Calculated properties

low-density non-crystalline InGaZnO4 (mass density 5.24 g/cm³), O atom (bonded to 1 In, 1 Ga and 1 Zn; 3.26 Å from the defect) at interstitial H (charge +1; as a hydroxyl; nearest metals Zn at 2.6 Å, Zn at 2.6 Å, In at 2.8 Å, In at 2.9 Å and Ga at 3.2 Å) / r2SCAN (remark: such values missed their lab check; a learned potential made the glass) / electric quadrupole coupling constant C_Q of the O-17 nucleus -5.32 MHz / electric field gradient asymmetry parameter 0.75
In-Ga-Zn oxide (amorphous, 2:1:1 metal atomic ratio), O atom (bonded to 2 In and 1 Ga; 2.40 Å from the defect) at interstitial H (charge +1; as a hydroxyl; nearest metals Ga at 2.5 Å, In at 2.7 Å, In at 3.0 Å, In at 3.3 Å and Zn at 3.5 Å) / r2SCAN (remark: such values missed their lab check; a learned potential made the glass) / electric quadrupole coupling constant C_Q of the O-17 nucleus 4.83 MHz / electric field gradient asymmetry parameter 0.78